Calculated properties

Ti$_2$AlN [#194], MAX phase, uniaxial tension along [2-1-10], all other stress components relaxed
functional: DFT (r2SCAN)
effective elastic modulus of the slowest sound wave at tensile strain ε = 15%: 56.0 GPa
effective elastic modulus of the slowest sound wave at tensile strain ε = 17.5%: 32.6 GPa

Al$_3$Sc [#221], L1_2 structure, uniaxial compression along [111], all other stress components relaxed
functional: DFT (r2SCAN)
remark: past the first instability in r2SCAN
stiffness of the softest long-wavelength acoustic mode at 14% compressive strain: 32.7 GPa
stiffness of the softest long-wavelength acoustic mode at 16% compressive strain: 18.7 GPa
stiffness of the softest long-wavelength acoustic mode at 18% compressive strain: 5.0 GPa

CuI [#216], shear plane (111), shear direction [11-2], remaining stresses zero
functional: DFT (r2SCAN)
minimum acoustic wave modulus ρv_min² (42% shear strain): 1.6 GPa

Ru [#225], uniaxial strain ε$_{zz}$, z ⊥ (100), ε$_{xx}$ = ε$_{yy}$ = ε$_{xy}$ = 0
functional: DFT (r2SCAN)
remark: run without spin, though a magnetic state lies lower at the highest stress
effective elastic modulus of the slowest sound wave at tensile strain ε = 6%: 110.8 GPa

Sb$_2$Te$_3$ [#166], tetradymite structure, uniaxial tension along [2-1-10], other stresses relaxed
functional: r2SCAN+rVV10
remark: past the first instability in r2SCAN+rVV10
effective elastic modulus of the slowest sound wave at tensile strain ε = 7.5%: 9.9 GPa
effective elastic modulus of the slowest sound wave at tensile strain ε = 10%: 6.9 GPa
effective elastic modulus of the slowest sound wave at tensile strain ε = 13.8%: 1.4 GPa
effective elastic modulus of the slowest sound wave at tensile strain ε = 22.5%: -1.0 GPa

InAs [F-43m], in shear on (001) along [100], other stresses relaxed
functional: DFT (r2SCAN)
minimum acoustic wave modulus ρv_min² (28% shear strain): 3.0 GPa

ScN [#225], shear plane (111), shear direction [11-2], remaining stresses zero
functional: DFT (r2SCAN)
remark: past the first instability in r2SCAN
minimum acoustic wave modulus ρv_min² (10.5% shear strain): 96.8 GPa
minimum acoustic wave modulus ρv_min² (14% shear strain): 77.2 GPa
minimum acoustic wave modulus ρv_min² (21% shear strain): 40.2 GPa
minimum acoustic wave modulus ρv_min² (35% shear strain): -16.3 GPa